Computed values

[HSE06] V4Mo (space group R-3m), at 8 GPa: density of states within about 0.2 eV of the Fermi level = 0.956 states/eV per atom